[r²SCAN+rVV10] hydrogenated amorphous carbon (a-C:H) with 36% H (modelled as C96H54), one H2 molecule, at one cell's bottleneck, in a ring of 21 C atoms, centred 1.46 Å from the nearest atom of the undisturbed glass, closest contact H to H 1.82 Å (remark: this method missed its lab check on average over such films; the glass is a bond-switching model): barrier to permeation (highest point of the easiest path through the glass, relative to the free gas) = 0.62 eV, barrier to diffusion (highest point of the easiest path through the glass, relative to the lowest site) = 0.78 eV, zero-point correction to the barrier to permeation = 0.11 eV
[PBE0-D3(BJ) on r²SCAN+rVV10 geometries] amorphous SiO2, one Xe atom (remark: not checked against measurements; a learned potential made the glass): barrier to permeation (highest point of the easiest path through the glass, relative to the free gas, median over 5 cells) = 2.34 eV, barrier to diffusion (highest point of the easiest path through the glass, relative to the lowest site, median over 5 cells) = 2.66 eV
[r²SCAN+rVV10] methylated silica glass (SiCOH) with three Si atoms per methyl group (simulation cell Si30C10O55H30), one Kr atom (remark: not checked against measurements; the glass is a bond-switching model): barrier to permeation (highest point of the easiest path through the glass, relative to the free gas, median over 5 cells) = 0.63 eV, barrier to permeation with zero-point energy (highest point of the easiest path through the glass, relative to the free gas, median over 5 cells) = 0.65 eV, barrier to diffusion (highest point of the easiest path through the glass, relative to the lowest site, median over 5 cells) = 0.94 eV, barrier to diffusion with zero-point energy (highest point of the easiest path through the glass, relative to the lowest site, median over 5 cells) = 0.95 eV
[r²SCAN on r²SCAN+rVV10 geometries] organosilicate glass (SiCOH) with CH2 as a quarter of its bridges (modelled as Si32C16O48H32), one Kr atom (remark: not checked against measurements; the glass is a bond-switching model): barrier to permeation (highest point of the easiest path through the glass, relative to the free gas, median over 5 cells) = 1.18 eV, barrier to diffusion (highest point of the easiest path through the glass, relative to the lowest site, median over 5 cells) = 1.22 eV
[PBE0-D3(BJ) on r²SCAN+rVV10 geometries] hydrogenated amorphous SiCN with 21 atomic percent hydrogen (simulated as Si46N32C26H28), one N2 molecule, at one cell's bottleneck, in a ring of 11 Si, 5 C and 6 N atoms, centred 1.77 Å from the nearest atom of the undisturbed glass, closest contact N to H 2.08 Å (remark: not checked against measurements; the glass is a bond-switching model; for the intact gas, which may also react with the glass; the top is approximate, as no saddle converged): barrier to permeation (highest point of the easiest path through the glass, relative to the free gas) = 0.58 eV
[rev-vdW-DF2 on r²SCAN+rVV10 geometries] organosilicate glass (SiCOH) with CH3/Si = 2/3 (Si27C18O45H54 model), one HF molecule, at one cell's bottleneck, centred 1.49 Å from the nearest atom of the undisturbed glass, closest contact H to O 1.56 Å (remark: not checked against measurements; the glass is a bond-switching model; what the saddle joins is unconfirmed; a lower path may be missing; the top is approximate, as no saddle converged): barrier to permeation (highest point of the easiest path through the glass, relative to the free gas) = 0.03 eV, barrier to diffusion (highest point of the easiest path through the glass, relative to the lowest site) = 0.52 eV
[rev-vdW-DF2 on r²SCAN+rVV10 geometries] glassy Si4O5N2, one Cl2 molecule, at one cell's bottleneck, in a ring of 6 Si, 3 N and 3 O atoms, centred 1.85 Å from the nearest atom of the undisturbed glass, closest contact Cl to Si 2.66 Å (remark: not checked against measurements; a learned potential made the glass; for the intact gas, which may also react with the glass): barrier to permeation (highest point of the easiest path through the glass, relative to the free gas) = 2.64 eV, barrier to diffusion (highest point of the easiest path through the glass, relative to the lowest site) = 3.08 eV
[PBE0-D3(BJ) on r²SCAN+rVV10 geometries] hydrogenated amorphous SiCN with 39 atomic percent hydrogen (simulated as Si36N22C28H54), one Kr atom, at one cell's bottleneck, centred 1.09 Å from the nearest atom of the undisturbed glass, closest contact Kr to H 2.51 Å (remark: not checked against measurements; the glass is a bond-switching model): barrier to permeation (highest point of the easiest path through the glass, relative to the free gas) = 0.87 eV, barrier to diffusion (highest point of the easiest path through the glass, relative to the lowest site) = 1.01 eV